- ordered MoS$_{0.5}$Se$_{1.5}$, two-dimensional structure, biaxially strained in plane by -0.75%: DFT (PBE) CBM effective mass 0.55 m0
- Al$_{3}$B$_{4}$N$_{7}$ (space group Cm), 6 GPa: DFT-LDA CBM effective mass 0.56 m0
- B6N5P (space group R32): rSCAN CBM effective mass 0.69 m0
- BaSiN$_{2}$ (space group R3m): PBE+D3(BJ) CBM effective mass 0.24 m0